First-principles data

formula  system  method  remark  estimated outward kinetic energy of the ejected HfFO(OH) after a recoil of 18.57 eV [eV]  estimated outward kinetic energy of the ejected HfFO(OH) after a recoil of 19.79 eV [eV]  estimated outward kinetic energy of the ejected HfFO(OH) after a recoil of 22.49 eV [eV]  estimated outward kinetic energy of the ejected HfFO(OH) after a recoil of 29.04 eV [eV]
hydroxylated monoclinic HfO2(001), with 7.6 bridging OH per nm², then modified (OH replaced by F: 0.9 per nm²)  recoil ejection of HfF from the surface, kick along the outward normal to the group HfF as a whole with ligands that it shared with its neighbours, which has 5 Hf-O and 1 F-Hf bonds to the surface and whose Hf lies 1.75 Å below the highest atom, 1.06 nm² cell at 0 K  r2SCAN molecular dynamics  not checked against measurements  3.00  4.57  7.58  13.66